{"compound": "TiNbIr2SiGe", "space_group": "P3m1", "system": "1/1 superlattice", "method": "r2SCAN+SOC", "remark": "doubtful: the cells may differ in a second way, such as a distortion that only some of them made, so their differences needn't come from the stated change", "density of states N(E) averaged over approximately EF ± 0.4 eV [states/eV per atom]": 0.427}
{"compound": "intermetallic PtMg3", "space_group": "Pm-3m", "method": "EAM (force field)", "bulk modulus B0 [GPa]": 60}
{"compound": "CaMgPb2P4", "space_group": "P2221", "system": "2 + 2 superlattice", "method": "DFT-HSE06", "volume [A^3/atom]": 28.5}
{"compound": "LaFI2", "system": "free-standing 2D crystal", "method": "TASK", "electron affinity (EA) [eV]": 3.14}
{"compound": "MgCdTe2 (magnesium cadmium telluride)", "space_group": "P-3m1", "system": "3/3 superlattice", "method": "DFT-r2SCAN", "volume [A^3/atom]": 27.4}
{"compound": "CaTlSCl", "system": "sheet, two layers, turned 180°, Tl over S", "method": "HSE12s", "theoretical energy gap [eV]": 1.36}
{"compound": "intermetallic LaCoGa2Bi", "space_group": "P4/mmm", "method": "DFT-HSE06", "heat of formation [eV per atom]": -0.36}
{"compound": "KHSO3", "space_group": "P-1", "method": "HSE06+BSE", "binding energy of the lowest Q = 0 exciton [eV]": 2.259, "lowest optically allowed excitonic transition energy [eV]": 4.423, "refractive index n at 589 nm with electron-hole interaction": 1.688}
{"compound": "Y2SnGe (yttrium tin germanide)", "space_group": "C2/m", "system": "4/4 superlattice", "method": "DFT-HSE06", "theoretical energy gap [eV]": 0.00}
{"compound": "intermetallic LaAlY2Ag4", "space_group": "P4/mmm", "system": "1/1 superlattice", "method": "DFT-HSE06", "theoretical energy gap [eV]": 0.00}
{"compound": "Sr2Ag2PBi", "space_group": "P3m1", "method": "DFT-PBEsol", "cell parameter a [angstrom]": 4.631, "unit-cell parameter c [angstrom]": 8.364, "crystal density [g/cm³]": 6.744, "mean distance to the closest neighbouring atom [angstrom]": 2.884, "average distance d_avg from P to the 3 nearest atoms [angstrom]": 2.676}
{"compound": "Ta2NiIrP2 (tantalum nickel iridium phosphide)", "space_group": "Pmn21", "system": "2/2 superlattice", "method": "DFT-PBEsol", "heat of formation [eV per atom]": -0.76}
{"compound": "Ce2CuAgO2S2", "space_group": "P-4m2", "system": "1/1 superlattice", "method": "SCAN+rVV10", "theoretical energy gap [eV]": 0.00}
{"compound": "CoZnGe (cobalt zinc germanide)", "space_group": "Amm2", "method": "DFT-PBEsol", "volume [A^3/atom]": 14.3}
{"compound": "4H-GeC", "method": "DFT-HSE06", "theoretical energy gap [eV]": 3.03}
{"compound": "ZrNb2Cd", "space_group": "P42/mmc", "method": "DFT-HSE06", "theoretical energy gap [eV]": 0.00}
{"compound": "Mg2Cd2Hg2S4TeSe", "space_group": "Cm", "system": "2/2 superlattice", "method": "DFT-HSE06", "crystal density [g/cm³]": 5.210, "mean distance to the closest neighbouring atom [angstrom]": 2.522, "cell parameter a [angstrom]": 7.336, "length of lattice vector b [angstrom]": 12.67, "unit-cell parameter c [angstrom]": 14.08, "interaxial angle β in the conventional cell [degrees]": 100.3}
{"compound": "MnCuCo4Sn2", "space_group": "P4/mmm", "system": "1 + 1 superlattice", "method": "DFT-HSE06", "remark": "doubtful: it relaxed to a cell whose proportions differ from the given one's by over 8%", "density of states N(E) averaged over approximately EF ± 0.4 eV [states/eV per atom]": 0.333, "degree of spin polarisation around EF [%]": -30.83, "maximum atom-resolved spin moment [μB]": 4.117}
{"compound": "marcasite-type OsN2", "method": "DFT-PBEsol", "volume [A^3/atom]": 8.9}
{"compound": "intermetallic MnCr", "space_group": "P4/nmm", "system": "2/2 superlattice", "method": "DFT-PBEsol", "volume [A^3/atom]": 10.8}
{"compound": "VSe2H", "system": "free-standing 2D crystal, two monolayers stacked with a 180° twist, selenium above selenium", "method": "TASK", "ionization potential [eV]": 5.77}
{"compound": "Ca2SiGeO6", "space_group": "R-3m", "system": "2/2 superlattice", "method": "DFT-PBEsol", "bulk modulus B0 [GPa]": 210}
{"compound": "Hf4GaGe (hafnium gallium germanide)", "space_group": "P4/nbm", "system": "1/1 superlattice", "method": "DFT-r2SCAN", "theoretical energy gap [eV]": 0.00}
{"compound": "intermetallic BaAgBi", "space_group": "P63/mmc", "method": "PET-MAD-S 1.6 (machine-learned potential)", "heat of formation [eV per atom]": -0.81}
{"compound": "SnPbTe2 (tin lead telluride)", "space_group": "P-6m2", "system": "4/4 superlattice", "method": "DFT (LDA)", "density of states N(E) averaged over approximately EF ± 0.4 eV [states/eV per atom]": 0.159}
{"compound": "intermetallic LaYOs4", "space_group": "F-43m", "system": "1/1 superlattice", "method": "DFT-HSE06", "heat of formation [eV per atom]": -0.06}
{"compound": "W3Ge (tungsten germanide)", "space_group": "Pm-3n", "method": "DFT (LDA)", "remark": "doubtful: it includes the strain energy of another functional's geometry", "heat of formation [eV per atom]": 0.11}
{"compound": "Ga2Te3 (gallium telluride)", "space_group": "I41md", "method": "PBE0", "E_onset (α = 10 μm⁻¹) [eV]": 3.408, "optical reflectance for 589 nm light [%]": 21.73, "index of refraction at 589 nm": 2.746, "optical extinction coefficient at a wavelength of 589 nm": 0.000, "index of refraction at 193 nm": 2.200, "optical extinction coefficient at a wavelength of 193 nm": 2.137}
{"compound": "HfTiCo2Pd2In2", "space_group": "P4/nmm", "system": "2/2 superlattice", "method": "DFT-PBEsol", "volume [A^3/atom]": 15.3}
{"compound": "intermetallic Zr6PtPd", "space_group": "Pm-3", "method": "HSE12s", "volume [A^3/atom]": 20.3}
{"compound": "Hf4WRu", "space_group": "P4/mmm", "method": "DFT-r2SCAN", "heat of formation [eV per atom]": -0.17}
{"compound": "intermetallic MgLaGa4", "space_group": "F-43m", "method": "DFT-HSE06", "heat of formation [eV per atom]": -0.31}